DFT results

When the reaction SiHCl3(g) → SiHCl2* + Cl* (dissociative adsorption) at the two atoms of the upper terrace's last dimer (bare Si and bare Si) on 2×1-reconstructed Si(001) with rebonded SB steps, otherwise H-terminated (periodic surface cell, 4.73 nm²) is calculated with HSE06-D3(BJ)//r2SCAN+rVV10 (remark: r2SCAN+rVV10 missed its lab check on barriers; a bare dimer is flat rather than buckled in some state), the activation barrier (from the adsorbed state) is 0.23 eV, the transition-state energy (relative to the separated reactants) is -0.27 eV, the reverse barrier is 2.26 eV and the overall barrier (largest rise from any state to a later one) is 0.23 eV.
We ran HSE06-D3(BJ)//r2SCAN+rVV10 on the reaction SiCl4(g) → SiCl3* + Cl* (dissociative adsorption) at two neighbouring atoms of a step's edge (bare C and bare C) on otherwise H-covered 4H-SiC(0001) with bilayer steps (2.62 nm² cell) (remark: r2SCAN+rVV10 missed its lab check on barriers; a spin crossing wasn't calculated) and found that its activation barrier (from the adsorbed state) is 1.45 eV, its transition-state energy (relative to the separated reactants) is 0.93 eV, its reverse barrier is 2.59 eV and its overall barrier (largest rise from any state to a later one) is 1.45 eV.
We ran r2SCAN+rVV10 on the reaction O-H* + EtI → O-C2H5* + HI (EtI = iodoethane) on a-SiO2 with a surface OH coverage of 4.1 per nm² (simulation cell cross-section 1.45 nm²) (remark: this method missed its lab check on barriers; one patch of a glass that a learned potential made; the slab has a lower form) and found that its activation barrier (from the adsorbed state) is 2.00 eV and its transition-state energy (relative to the separated reactants) is 1.26 eV.
We ran r2SCAN+rVV10 on the reaction C6H11O* + H2O → C6H12O + OH* at a full inhibitor layer of 3-hexyne (bound by hexyne + H* → C6H11*; 2.5 per nm²) on a-HfO2 with a surface OH coverage of 6.7 per nm² (simulation cell cross-section 1.19 nm²) (remark: this method missed its lab check on layers' densities and losses; one patch of a glass that a learned potential made) and found that its activation barrier (from the adsorbed state) is 0.88 eV, its transition-state energy (relative to the separated reactants) is -0.15 eV, its reaction energy (from the separated reactants to the adsorbed products) is -0.21 eV, its reaction energy (from the separated reactants to the separated products) is 0.47 eV and its desorption energy of the gaseous product is 0.68 eV.
When the reaction C6H4N3* + H2 → benzotriazole + H* at a full inhibitor layer of benzotriazole (bound by benzotriazole + NH2* → C6H4N3* + NH3; 3.4 per nm²) on a-Si3N4 with 4.3 NH2/nm² and 4.3 NH/nm² (simulation cell cross-section 1.16 nm²) is calculated with optB88-vdW//r2SCAN+rVV10 (remark: r2SCAN+rVV10 missed its lab check on layers' densities and losses; its edge-sharing tetrahedra may be unusually reactive; one patch of a glass that a learned potential made; the slab has a lower form), the activation barrier (from the adsorbed state) is 2.45 eV, the transition-state energy (relative to the separated reactants) is 2.26 eV, the reaction energy (from the separated reactants to the adsorbed products) is 0.19 eV, the reaction energy (from the separated reactants to the separated products) is 1.36 eV and the desorption energy of the gaseous product is 1.17 eV.
When the reaction C6H6N* + H* → aniline at a full inhibitor layer of aniline (bound by aniline + OH* → C6H6N* + H2O; 4.5 per nm²) on amorphous Al2O3 with 7.2 OH per nm² (1.11 nm² cell) is calculated with HSE06-D3(BJ)//r2SCAN+rVV10 (remark: r2SCAN+rVV10 missed its lab check on layers' densities and losses; one patch of a glass that a learned potential made; the slab has a lower form), the activation barrier is 0.21 eV, the reaction energy (to the adsorbed products) is -0.57 eV, the reaction energy (to the separated products) is 1.11 eV and the desorption energy of the gaseous product is 1.68 eV.
When the reaction BuPO3H2 → C4H10O3P* + H* (by C-H scission; BuPO3H2 = butylphosphonic acid) on clean W(110) surface (simulation cell cross-section 1.13 nm²) is calculated with optB88-vdW//r2SCAN+rVV10 (remark: r2SCAN+rVV10 missed its lab check on barriers), the activation barrier (from the adsorbed state) is 0.89 eV and the transition-state energy (relative to the separated reactants) is -0.94 eV.
We ran rev-vdW-DF2//r2SCAN+rVV10 on the ligand transfer F* + SiHCl(CH3)2 → Cl* + SiHF(CH3)2, which hands Cl to a top Zr atom (originally bonded to 6 F) on β-ZrF4(100) slab (1.54 nm^2 surface supercell) (remark: r2SCAN+rVV10 missed its lab check on barriers) and found that its activation barrier (from the adsorbed state) is 0.82 eV, its transition-state energy (relative to the separated reactants) is 0.10 eV, its reverse barrier (from the adsorbed products) is 0.79 eV and its overall barrier (largest rise from any state to a later one, desorption included) is 0.82 eV.
When the reaction C2H5O* → C2H4 + OH* at a full inhibitor layer of ethanol (bound by EtOH + OH* → C2H5O* + H2O; 5.6 per nm²) on Cu2O(100) model of the Cu native oxide, with 5.6 bridging OH sites per nm² (simulation cell cross-section 1.43 nm²) is calculated with rev-vdW-DF2//r2SCAN+rVV10 (remark: r2SCAN+rVV10 missed its lab check on layers' densities and losses), the activation barrier is 2.44 eV, the reaction energy (to the adsorbed products) is 0.61 eV, the reaction energy (to the separated products) is 0.85 eV and the desorption energy of the gaseous product is 0.24 eV.
We ran r2SCAN+rVV10 on the reaction Bi (adatom) + P (top layer) → Bi (top layer) + P (adatom) (an adatom's exchange into the top layer) on clean (110) surface of InP (periodic surface cell, 1.47 nm²) (remark: not checked against measurements; a lower path may exist) and found that its activation barrier is 1.44 eV and its reverse barrier is 0.84 eV.
We ran HSE06-D3(BJ)//r2SCAN+rVV10 on the reaction GeH2* → Ge* + H2(g) (elimination from an adsorbed fragment; the group's H leaves with one of its own H atoms) bridging neighbouring atoms of two dimers in one row (Ge and Ge) on otherwise clean Ge(001)-(2×1) surface (periodic surface cell, 2.56 nm²) (remark: not checked against measurements; a higher saddle may lie on the way; other bonds change too; the surface rearranged as it relaxed) and found that its activation barrier is 1.40 eV and its reverse barrier (from the adsorbed products) is 0.31 eV.
We ran ωB97M-V//r2SCAN+rVV10 on the reaction Si-H* + Hf(NEtMe)4 → Si-Hf(NEtMe)3* + HNEtMe (ligand exchange on a hydrogen-ended surface) on H/Si0.5Ge0.5(100)-(2×1) with 1 H on every dimer atom (periodic surface cell, 1.22 nm²) (remark: not checked against measurements; a lower path may exist; one random arrangement of the alloy) and found that its activation barrier (from the adsorbed state) is 0.85 eV, its transition-state energy (relative to the separated reactants) is -0.16 eV, its reverse barrier (from the adsorbed products) is 0.62 eV and its overall barrier (largest rise from any state to a later one, desorption included) is 0.85 eV.